First-principles data

Within sX-LDA, a two-dimensional (2D) nanosheet of As2 S1 Te2 (two layers, turned 180°, Te over S) is found to have an E_vac − E_CBM of 4.23 eV.
Within HSE06+D3(BJ), rhombohedral Se2 V1 in #160 is found to have a largest local spin magnetic moment μ_spin of 1.324 μB.
orthorhombic Hg1 Se1 Te2 Zn2 in #21 was studied in r²SCAN, where its calculated bandgap equals 0.00 eV.
Within EAM (force field), orthorhombic ordered Mo0.5W0.5Pt2 in #47 (1 + 1 superlattice) is found to have a Voigt–Reuss–Hill shear modulus of 23.10 GPa, an isotropic Young's modulus in the Voigt–Reuss–Hill (VRH) scheme of 66.70 GPa, a polycrystalline Poisson's ratio ν (Hill average) of 0.444, a longitudinal acoustic velocity (polycrystalline average) of 3.502 km s⁻¹, a polycrystalline shear wave velocity of 1.113 km s⁻¹ and a Debye temperature from elastic constants of 150.6 K.